Task: estimate the GFN1-xTB (tight binding) result for cubic beryllium telluride in F-43m, cubic.
Answer: volume 21.4 Å³ per atom

Q: What does PBE give for LuMn4FeAl7 in Imm2?
A: The volume is 14.6 Å³ per atom.

Task: estimate the r²SCAN result for rhombohedral Be2Cd3Te5 in R3m, rhombohedral.
Answer: hole mass (harmonic mean over directions) 0.297 m_e

Q: What does SCC-DFTB+LJ (tight binding) give for C28H22O2S4 in P21/c (at 2 GPa)?
A: The calculated band gap is 1.23 eV.

Task: estimate the PET-OMat-S (machine-learned potential) result for trigonal Mn5PbS6 in P3m1, trigonal.
Answer: energy of formation -0.49 eV per atom

Q: What does rev-vdW-DF2 give for orthorhombic WNb2TaSe8 in Imm2, orthorhombic?
A: The energy of formation is -0.77 eV per atom.

Q: What does SevenNet-0+D3(BJ) (machine-learned potential) give for orthorhombic Zn2SnMgO4 in Imm2, orthorhombic (remark: without LO-TO splitting)?
A: The top optical phonon is 560 cm⁻¹.

Task: estimate the TASK result for trigonal V2HfSSe5 in P3m1, trigonal.
Answer: net moment 0.23 μB per atom